Simulation summary

With r²SCAN, we obtain for Ga₅Y₂Zn [I4mm, tetragonal] a states at the Fermi level of 0.29 per eV per atom.

Calculations on Ti₂Zn₉Zr [R-3m, rhombohedral] with r²SCAN yield a states at the Fermi level of 0.39 per eV per atom.